optB88-vdW//r²SCAN+rVV10 predicts that the reaction O-H* + Ru(C6H6)(chd) → O-Ru(C6H6)(chd·H)* (Ru(C6H6)(chd) = (benzene)(1,3-cyclohexadiene)ruthenium) at a full inhibitor layer of (dimethylamino)trimethylsilane (bound by SiMe3(NMe2) + H* → SiC3H9* + C2H7N; 0.7 per nm²) on methylated a-SiO$_{2}$ (SiOCH model) with 2.8 Si-CH$_{3}$ and 1.4 OH per nm² (simulation cell cross-section 1.45 nm²) (remark: not checked against measurements; one patch of a glass that a learned potential made; the slab may have a lower form) has a transition-state energy (relative to the separated reactants) of 0.73 eV, an activation barrier (from the adsorbed state) of 1.56 eV, a shift of the transition-state energy by the inhibitor (inhibited less uninhibited surface, each at its best site) of 0.76 eV and a reaction energy (from the separated reactants to the adsorbed products) of -0.39 eV.
rev-vdW-DF2//r²SCAN+rVV10 predicts that the reaction [C5H7O2]* + HfCpCl3 → Cl* + [C5H7O2]Hf(C5H5)Cl2 (HfCpCl3 = trichloro(cyclopentadienyl)hafnium) at a full inhibitor layer of acetylacetone (enol) (bound by Hacac + NH2* → C5H7O2* + NH3; 3.4 per nm²), less one molecule per cell, on amorphous Si$_{3}$N$_{4}$, surface groups: 4.3 NH$_{2}$/nm² + 4.3 NH/nm² (simulation cell cross-section 1.16 nm²) (remark: not checked against measurements; its edge-sharing tetrahedra may be unusually reactive; one patch of a glass that a learned potential made; the slab has a lower form) has a transition-state energy (relative to the separated reactants) of 1.39 eV, an activation barrier (from the adsorbed state) of 2.31 eV, a reaction energy (from the separated reactants to the adsorbed products) of -1.02 eV and a reaction energy (from the separated reactants to the separated products) of -0.20 eV.
rev-vdW-DF2//r²SCAN+rVV10 predicts that the reaction HfCp(NMe2)3 → C11H22HfN3* + H* (by C-H scission; HfCp(NMe2)3 = (cyclopentadienyl)tris(dimethylamido)hafnium) at a full inhibitor layer of 1,2,4-triazole (bound by triazole → C2H3N3*; 3.8 per nm²) on clean Ru(0001) (simulation cell cross-section 1.57 nm²) (remark: not checked against measurements) has a transition-state energy (relative to the separated reactants) of 0.45 eV, an activation barrier (from the adsorbed state) of 1.22 eV, a shift of the transition-state energy by the inhibitor (inhibited less uninhibited surface, each at its best site) of 2.79 eV and a reaction energy (from the separated reactants to the adsorbed products) of 0.27 eV.